Computed values

gas-phase reaction Ni(triaz)2 → Ni(triaz) + triaz, triaz: 1,3-diisopropyltriazenido
functional: PBE0-D3(BJ)
remark: not checked against measurements; a ground state's spin is unsure
bond dissociation enthalpy at 298 K: 313.8 kJ/mol
reaction entropy at 298 K and 1 bar: 237 J/(mol K)

gas-phase reaction Ga(NEt2)3 → Ga(NEt2)2 + NEt2
functional: CCSD(T)//PBE0-D3(BJ)
remark: not checked against measurements
bond dissociation enthalpy at 298 K: 319.5 kJ/mol

gas-phase reaction Ge(nPr)Cl3 → GeCl3 + nPr
functional: CCSD(T)//PBE0-D3(BJ)
bond dissociation enthalpy at 298 K: 332.0 kJ/mol

gas-phase reaction Rh(iPr-amd)(cod) → Rh(iPr-amd) + cod, cod: 1,5-cyclooctadiene, iPr-amd: N,N'-diisopropylacetamidinato
functional: ωB97M-V//PBE0-D3(BJ)
remark: not checked against measurements; the functionals disagree widely; a ground state's spin is unsure
bond dissociation enthalpy at 298 K: 339.6 kJ/mol
Gibbs energy of reaction at 298 K and 1 bar: 272 kJ/mol
Gibbs energy of reaction at 500 K and 1 bar: 226 kJ/mol
Gibbs energy of reaction at 700 K and 1 bar: 182 kJ/mol

gas-phase reaction CHF3 → CF3 + H
functional: ωB97M-V//PBE0-D3(BJ)
bond dissociation enthalpy at 298 K: 445.8 kJ/mol
Gibbs energy of reaction at 298 K and 1 bar: 410 kJ/mol
Gibbs energy of reaction at 500 K and 1 bar: 385 kJ/mol
Gibbs energy of reaction at 700 K and 1 bar: 359 kJ/mol

gas-phase reaction BMe2(CH2SiMe3) → BMe2 + CH2SiMe3
functional: ωB97M-V//PBE0-D3(BJ)
remark: not checked against measurements
bond dissociation enthalpy at 298 K: 447.3 kJ/mol
Gibbs energy of reaction at 298 K and 1 bar: 387 kJ/mol
Gibbs energy of reaction at 500 K and 1 bar: 345 kJ/mol
Gibbs energy of reaction at 700 K and 1 bar: 303 kJ/mol

gas-phase reaction SeMe(SH) → SeMe + SH
functional: r²SCAN-D4//PBE0-D3(BJ)
remark: not checked against measurements
bond dissociation enthalpy at 298 K: 235.8 kJ/mol

the gas-phase reaction Ru(CO)3(tBu-dad) → Ru(CO)3 + tBu-dad, tBu-dad: 1,4-di-tert-butyl-1,4-diazabutadiene
functional: ωB97M-V//PBE0-D3(BJ)
remark: not checked against measurements; unsure, as CCSD(T) disagrees
bond dissociation enthalpy at 298 K: 237.7 kJ/mol
Gibbs energy of reaction at 298 K and 1 bar: 170 kJ/mol
Gibbs energy of reaction at 500 K and 1 bar: 124 kJ/mol
Gibbs energy of reaction at 700 K and 1 bar: 79 kJ/mol

the gas-phase reaction YI2 → YI + I
functional: PBE0-D3(BJ)
remark: not checked against measurements
bond dissociation enthalpy at 298 K: 358.0 kJ/mol
reaction entropy at 298 K and 1 bar: 99 J/(mol K)

gas-phase reaction Cu(allyl) → Cu + allyl
functional: ωB97M-V//PBE0-D3(BJ)
remark: not checked against measurements
bond dissociation enthalpy at 298 K: 176.9 kJ/mol
Gibbs energy of reaction at 298 K and 1 bar: 144 kJ/mol
Gibbs energy of reaction at 500 K and 1 bar: 121 kJ/mol
Gibbs energy of reaction at 700 K and 1 bar: 98 kJ/mol

the gas-phase reaction Ge(CF3)Cl3 → GeCl3 + CF3
functional: CCSD(T)//PBE0-D3(BJ)
bond dissociation enthalpy at 298 K: 291.5 kJ/mol

gas-phase reaction NbF3 → NbF2 + F
functional: ωB97M(2)//PBE0-D3(BJ)
remark: not checked against measurements; a ground state's spin is unsure
bond dissociation enthalpy at 298 K: 547.6 kJ/mol

gas-phase reaction Hf(MeCp)(NEtMe)3 → Hf(MeCp)(NEtMe)2 + NEtMe
functional: r²SCAN-D4//PBE0-D3(BJ)
remark: not checked against measurements
bond dissociation enthalpy at 298 K: 348.1 kJ/mol

gas-phase reaction WCl5(NH3) → WCl5 + NH3
functional: ωB97M(2)//PBE0-D3(BJ)
remark: this method missed its lab check; spin-orbit coupling is treated only roughly
bond dissociation enthalpy at 298 K: 117.0 kJ/mol

gas-phase reaction Cu(dmp)2 → Cu(dmp) + dmp, dmp: 3-dimethylaminopropyl
functional: PBE0-D3(BJ)
remark: not checked against measurements
bond dissociation enthalpy at 298 K: 200.9 kJ/mol
reaction entropy at 298 K and 1 bar: 230 J/(mol K)

the gas-phase reaction GaMe2(tBu) → GaMe2 + tBu
functional: PBE0-D3(BJ)
remark: not checked against measurements
bond dissociation enthalpy at 298 K: 249.4 kJ/mol
reaction entropy at 298 K and 1 bar: 176 J/(mol K)